formula  case  functional  remark  In 1s binding energy shift in the initial-state approximation, relative to the In mean in the pristine film [eV]  defect-induced initial-state shift in the In 1s binding energy of the same atom [eV]
amorphous oxide with a metal composition of In:Ga:Zn = 3:2:1  In atom (neighbours O at 2.08, 2.11, 2.13, 2.31 and 2.41 Å; H at 1.94 Å; nearest metal In at 3.12 Å; 1.94 Å from the defect) at an O vacancy holding two H (charge +2; as one H on metal and a hydroxyl; the missing O was bonded to 3 In and 1 Ga; nearest metals In at 2.1 Å, In at 2.2 Å, Ga at 2.4 Å, In at 2.4 Å and Ga at 3.7 Å)  r²SCAN  not checked against measurements; a learned potential made the glass; without the cell's charged background, about 0.2 eV higher per unit of positive charge; with the core hole its sign may differ  0.28  0.34